Calculated properties

[RPBE//rev-vdW-DF2] CH3CH2O(ads) on Ir(111) at a preadsorbed hfac coverage of 1.9 nm⁻², 1.61 nm² cell, hfac: hexafluoroacetylacetonate (remark: the same calculation in rev-vdW-DF2 missed its lab check on clean surfaces): formation energy (gas-phase references: CH4, H2O, H2) = 3.00 eV
[r2SCAN+rVV10] clean AlN(000-1)-2×2 with Al adatoms, neutral Y atom on Al's site, 1.00 nm² cell (remark: this method missed its lab check): segregation energy from layer 6 to the adatom position, negative if favored = -3.19 eV, segregation energy from the sixth atomic layer to the second atomic layer, negative if favourable = -2.50 eV, E_seg(6→4), negative = favourable = -0.05 eV
[r2SCAN] WO3 in P2_1/c, interstitial Ar atom (Ar_i) (remark: this charge state isn't settled): Bader charge of the Ar atom in charge state +1 = 0.07 e
[CCSD(T) with measured sublimation enthalpies and rev-vdW-DF2's formation energy of the solid] reaction 2 Ni(PF3)4(g) + 3 Al(C2H5)3(g) → Ni2Al3(s) + 8 PF3(g) + 9 C2H4(g) + 9/2 H2(g): enthalpy change of the reaction at 298 K = 7.45 eV
[r2SCAN+rVV10] hydroxylated m-HfO2(-111) (2.3 terminal OH and 2.3 μ-OH per nm²), gain peak (mostly the antisymmetric stretch of H bonded to Hf and Si; the lower in wavenumber of 2 such) in the infrared difference spectrum (after less before, reacting groups only, field normal to the surface, 20 cm-1 line width) of the step O-H* + SiH3(NSi2H6) → O-SiH3* + disilazane, A_cell = 1.3 nm² (remark: such values missed their lab check in r2SCAN+rVV10; the product may have lower forms): harmonic vibrational wavenumber ν̃ = 1482 1/cm
[HSE06] rutile GeO2, defect pair of substitutional Ga on the Ge site and substitutional Al on the Ge site (Ga_Ge–Al_Ge), charge -1, spin 1/2, about Cs symmetry, nucleus: Al with 6 O at 1.84 to 1.98 Å, part of the defect, 1.98 Å from the atom with the most spin (remark: the isotropic part lacks core polarization): ²⁷Al Fermi contact coupling A_iso = -13.8 MHz, axial part b of the aluminum-27 hyperfine interaction (A∥ = A_iso + 2b) = 1.01 MHz
[r2SCAN ΔSCF on r2SCAN+rVV10 geometries] adsorbate-free (111) surface of CoSi2 with Si/Co/Si as its top three atomic layers, surface Co atom (bonded to 7 Si, and to Mo of the adsorbate; 0.8 Å below the adsorbate-free surface's top heavy atom) beside intact adsorbed MoOCl4, θ = 0.91 nm⁻² (remark: its lab check passed, but had no case like this; partly dissociated, with a bond stretched by over 18%; its calibration, in a metal, may not carry over; at best metastable, as a reacted form is lower): binding energy of the Co 2p3/2 photoemission line (zero at the Fermi level, calibrated using one measured line) = 778.41 eV
[r2SCAN with semicore states] amorphous GaZnO_x (Ga/Zn = 5/1), O atom (bonded to 3 Ga and 1 Zn at 1.89 to 2.27 Å), melt-quench model no. 7, without defects (remark: such values missed their lab check; a learned potential made the glass): ¹⁷O quadrupole coupling constant (C_Q) = 4.28 MHz
[r2SCAN ΔSCF on r2SCAN+rVV10 geometries] (0001)-oriented α-Al2O3 with its surface hydroxylated to 15.3 bridging OH per nm², Al atom (in C4H13AlN; bonded to 2 H and N, and to 2 O of the surface) of the adsorbed product of the step O-H* + AlH3(NEtMe2) → O-AlH2(NEtMe2)* + H2, θ = 0.73 nm⁻² (remark: its lab check passed, but had no case like this; its calibration, in a metal, may not carry over; the product may have lower forms): binding energy E_b of the aluminum 2p3/2 level with respect to the vacuum level of the surface without adsorbates (calibrated to one measured line) = 77.34 eV
[RPBE//rev-vdW-DF2] HCOOH adsorbate on ruthenium (10-15) with ethylbenzene preadsorbed at an areal density of 1.8 nm⁻², 1.69 nm² cell, PhEt: ethylbenzene (remark: the same calculation in rev-vdW-DF2 missed its lab check on clean surfaces; an adsorbed state may be short-lived): energy of adsorption (negative = exothermic) = -0.32 eV
[r2SCAN on HSE06 geometries] GaN, defect pair of substitutional Mn on the Ga site and substitutional Be on the Ga site (Mn_Ga–Be_Ga), charge +1, spin 1, about Cs symmetry, nucleus: Ga with 4 N at 1.93 to 2.02 Å, 3.2 Å from the atom with the most spin, mean of 2 alike: ⁶⁹Ga quadrupolar coupling constant C_Q = 22.0 MHz, local spin population from Voronoi analysis = 0.008 electrons
[r2SCAN+rVV10] (101)-oriented alpha-cristobalite SiO2 with a silanol number of 4.9 OH/nm2 (all single silanols), reaction O-W(NtBu)2(NMe2)* + H2O + H2O → O-W(NtBu)2(OH)* + HNMe2 + H2O (co-reactant's ligand exchange; following O-H* + W(NtBu)2(NMe2)2 → O-W(NtBu)2(NMe2)* + HNMe2; the grafted W is bonded to one O of the surface), lateral cell size 1.63 nm²: lower bound on the imaginary barrier frequency ω‡ = 258 1/cm
[r2SCAN+rVV10] polar orthorhombic (Pca21) ZrO2 with uncompensated vacancies on 1.56% of the O sites, (001) film at 0% biaxial strain, Zr32O63 cell, uniform polarization reversal with the polar and spacer layers swapping roles: mean anion–cation relative displacement = 0.581 Å, effective charge of an anion over its travel = -2.00 e
[binary-encounter-Bethe (BEB) theory on G0W0 levels//ωB97X-D3(BJ)] gaseous B(NMe2)2, name: bis(dimethylamido)boron (remark: not checked against measurements): electron-impact TICS at 8 eV = 0.196 Å², electron-impact TICS at 10 eV = 0.739 Å², electron-impact TICS at 12 eV = 1.57 Å², electron-impact TICS at 15 eV = 3.20 Å², electron-impact TICS at 20 eV = 7.32 Å², electron-impact TICS at 30 eV = 13.4 Å²
[HISS + transition-state theory with a kT/h prefactor] Ge3≡Ge• dangling bond near the GeO2/Ge(001) interface, 1.5 Å into the Ge from interface 2, total charge -1, reaction: Ge-H → H in one of that atom's back bonds (remark: one path at one site in one model; not checked against measurements): base-10 logarithm of the reverse rate constant (s⁻¹) including zero-point energy at 125 °C = 9.4, base-10 logarithm of the reverse rate constant (s⁻¹) including zero-point energy at 400 °C = 11.1
[HSE06-D3(BJ) on r2SCAN+rVV10 geometries] bilayer of WSiGeN4 (N-Ge-N-W-N-Si-N from the bottom) on MoSi2N4 in AbBcBbA BaAcAaB stacking, stacking sequence read from the bottom up, capital letters denote anions, lattice-matched by strain (remark: not checked against measurements): dipole potential step (upper vacuum relative to lower vacuum) = 631.8 mV
[HISS] O vacancy near the interface of a ZrO2 and SiO2 bilayer on Si(001), ZrO2 outermost, 2.3 Å on the a-SiO2 side of interface 3, the second one between SiO2 and ZrO2, site bonded to 2 Si atoms (remark: one site in one model; a metastable level in HSE06; includes a wider rearrangement of the stack; not converged with the cell's size; the same calculation in HSE06 missed its lab check): ε(+2/+1) − E_VBM, Si = 1.18 eV
[LAK on r2SCAN geometries] amorphous GaZnO_x (Ga/Zn = 1/1), Zn atom (bonded to 4 O at 1.95 to 2.01 Å) (the higher in coupling of 2 such), melt-quench model no. 4, without defects (remark: such values missed their lab check; a learned potential made the glass): electric quadrupole interaction constant C_Q(⁶⁷Zn) = 19.6 MHz
[r2SCAN+rVV10] wurtzite-structure AlN containing 16.7 at.% zinc and 16.7 at.% zirconium relative to total cations, (0001) layer, -3% biaxial strain, one quasi-random Al32Zn8Zr8N48 structure, lowest polarization-inversion path found with no constraint on the path, 48 formula units (remark: not checked against measurements): polarization switching barrier = 64.0 meV per formula unit
[ωB97X-D3(BJ)] gas-phase protonolysis TS for W(CH3O)F5 + CH3OH → W(CH3O)2F4 + HF, singlet pathway: bond-breaking W···F distance = 2.39 Å, W–F Mayer BO (bond being broken) = 0.32, bond-breaking H···O distance = 1.32 Å, H–O Mayer BO (bond being broken) = 0.31, incipient W–O bond distance = 2.04 Å, Mayer's bond order for the nascent tungsten-oxygen bond = 0.76
[RPBE ΔSCF on r2SCAN+rVV10 geometries] W(110) (clean surface), C atom (bonded to 3 H and N; one of 8 alike) of intact adsorbed Ti(NMe2)4, θ = 0.88 nm⁻² (remark: not checked against measurements; at best metastable, as a reacted form is lower; the hole is probably overscreened in this small cell; a charge-transfer final state, so the main line may lie higher): core-level C 1s binding-energy shift (relative to C bonded to 3 H and N in gaseous Ti(NMe2)4, a mean over 8 such atoms, after adding the adsorbate-free surface's work function) = 0.04 eV
[r2SCAN] 4H-SiC, defect pair of an interstitial O atom and substitutional Ti on the Si site (O_i–Ti_Si), 4H polytype, charge +1, Cs symmetry, local vibrational mode: the highest of 2, mainly a stretch of C-O: ω_harm = 1203 1/cm, harmonic frequency ω with the defect oxygen atom labeled as ¹⁸O instead of ¹⁶O = 1174 1/cm, ω_harm (one ¹²C → ¹³C, 1.37 Å from defect O) = 1178 1/cm
[HSE06] V_O–NH complex near the o-Hf0.5Zr0.5O2(100)/a-Al2O3 interface, depth in a-Al2O3 = 0.7 Å, relative to interface 1 (remark: one site in one model): net spin polarization N↑ − N↓ in charge state +1 = 1 μ_B, Hirshfeld spin moment of the N atom carrying the most spin, charge state +1 = 0.70 μ_B
[binary-encounter-Bethe (BEB) theory on G0W0 levels//ωB97X-D3(BJ)] gaseous MoOCl(NH2), name: amidochlorooxomolybdenum (remark: not checked against measurements; a ground state's spin is unsure): electron-impact TICS at 70 eV = 12.8 Å², electron-impact TICS at 100 eV = 12.6 Å², electron-impact TICS at 200 eV = 10.1 Å², electron-impact TICS at 500 eV = 6.05 Å², electron-impact TICS at 1000 eV = 3.69 Å²
[optB88-vdW//rev-vdW-DF2] conversion of surface-bound CH3CH(CH3)OH to surface-bound CH3CH(CH2)OH and one H adatom on Mo(110) with acac preadsorbed at an areal density of 2.3 nm⁻², 1.75 nm² cell, acac: acetylacetonate (remark: the same calculation in rev-vdW-DF2 missed its lab check on clean surfaces' barriers; the layer has a lower arrangement that the search missed; the clean surface's cell may differ in width): TS energy shift, covered minus clean surface, gas-referenced = 0.68 eV
[r2SCAN on HSE06 geometries] diamond cubic Si in Fd-3m, Be on Si's site, charge -1, spin 1/2, about Cs symmetry, nucleus: Si with 4 Si at 2.36 to 2.37 Å, 3.91 Å from the atom with the most spin (remark: probably depends on the cell's size): local spin population from Voronoi analysis = 0.022 electrons
[HISS] cubic Y2O3 in Ia-3, O self-interstitial (O_i), total magnetization (μB): 1 for q = +1, 0 for q = 0 (remark: the host also self-traps holes; such values missed their lab check): E_abs for hole photoemission to the valence band from q = +1 (vertical) = 2.99 eV
[r2SCAN on HSE06 geometries] HfZrO4 in Pc, Al on Hf's site next to Ti on Hf's site, polar orthorhombic phase, Hf and Zr in alternate (001) planes, charge -2, spin 1/2, about C1 symmetry, nucleus: O with 1 Hf at 2.00 Å, 1 Zr at 2.10 Å and 1 Ti at 2.13 Å, 2.13 Å from the atom with the most spin (remark: in a test radical the isotropic part was over 25% off the all-electron value): isotropic ¹⁷O hyperfine constant A_iso = -2.14 MHz, uniaxial hyperfine constant b of the oxygen-17 nucleus (A∥ = a + 2b) = -1.91 MHz
[HSE06 ΔSCF] Al2O3 on Si(001), O atom (bonded to 3 Al at 1.79 to 1.93 Å; 2.5 Å from the defect's centre; 4.6 Å into the amorphous Al2O3 from the interface) at an O vacancy (charge 0; 4.3 Å into the amorphous Al2O3 from the interface) in a stack (remark: atoms' shifts narrowly missed their lab check; one small model of the interface): O 1s binding energy shift relative to the average inside the defect-free amorphous Al2O3 = -0.43 eV
[r2SCAN+rVV10] Al(111) (clean), band of the antisymmetric Si-C stretch of CH3 bonded to Si (mixed with the rock of CH3 bonded to Si; 2 modes per cell) at the reacting site before the step SiMe3* → SiMe2* + Me* (earlier: SiMe3(NMe2) dissociates at its bond to NMe2), A_cell = 1.1 nm² (remark: such values missed their lab check in r2SCAN+rVV10): harmonic frequency ω of the band's lowest-frequency mode = 675 1/cm, harmonic wave number of the uppermost mode in the band = 680 1/cm
[r2SCAN-D4//rev-vdW-DF2] solid Os(C14H15)(C5Me5) (C14H15 has SMILES Cc1c2c(c(C)[c-]3cccc13)CCC2), molecular crystal, space group P-1, 2 formula units per primitive cell, hypothetical packing copied from the Ru analogue (remark: the same calculation in rev-vdW-DF2 missed its lab check on differences between like compounds; melting and decomposition are ignored; this method overstates metal-organics' vapor pressures, on average over tenfold): log₁₀(P_sat/Pa) at 25 °C = -3.0, log₁₀(P_sat/Pa) at 125 °C = 2.1, log₁₀(P_sat/Pa) at 175 °C = 3.8, log₁₀(P_sat/Pa) at 225 °C = 5.2, T_subl at p_sat = 1 Torr = 398 K
[HSE06 on r2SCAN geometries] a-InGaZnO (In:Ga:Zn = 1:3:2), O atom (bonded to 1 In and 2 Ga; 3.99 Å from the defect) at an O vacancy holding two H (charge +2; as one H on metal and a hydroxyl; the missing O was bonded to 2 Ga and 2 Zn; nearest metals Zn at 1.5 Å, Ga at 1.9 Å, Zn at 2.2 Å, Ga at 2.3 Å and Ga at 3.3 Å) (remark: such values missed their lab check; a learned potential made the glass): ¹⁷O quadrupole coupling constant (C_Q) = 5.67 MHz